First-principles data

Y(EtCp)3 adsorbed on α-cristobalite SiO2(101) with 4.9 single silanols per nm², undissociated, 0.61 molecules/nm² / r2SCAN+rVV10 / E_def(surface): 0.34 eV / adsorbate contribution to the deformation energy: 0.37 eV / interaction term of the adsorption energy, with adsorbate and surface in their deformed geometries: -2.05 eV / nonlocal dispersion contribution to the adsorption energy: -0.68 eV